Calculated properties

| Compound | System | Method | Remark | Adsorption energy before reaction (negative if bound) [eV] | Reaction energy (from the separated reactants to the separated products) [eV] | Reaction energy (from the separated reactants to the adsorbed products, before desorption) [eV] | Desorption energy of the gaseous product [eV] |
|---|---|---|---|---|---|---|---|
| OH-terminated α-cristobalite SiO2(101) with 4.9 OH nm⁻² as single silanols | reaction O-SnCl3* + NH3 → O-SnCl2(NH2)* + HCl (co-reactant's ligand exchange; following O-H* + SnCl4 → O-SnCl3* + HCl; the grafted Sn is bonded to one O of the surface), 1.63 nm² supercell | HSE06-D3(BJ)//r²SCAN+rVV10 with a ωB97M-V cluster correction | not checked against measurements | -1.29 | 0.55 | 0.12 | 0.43 |